Computed values

Co21Ga0.5Cr1.5B6 (Fm-3m, cubic), random solid solution / r2SCAN / average volume per atom 9.7 Å3/atom
fcc Al, vacancy-assisted diffusion of substitutional W on Al sites / r2SCAN / migration barrier in all three dimensions 2.75 eV / highest saddle-point energy for solute jumps 2.75 eV / Ea for diffusion 3.43 eV / vacancy formation energy 0.79 eV / impurity-vacancy binding energy (positive for attraction) 0.10 eV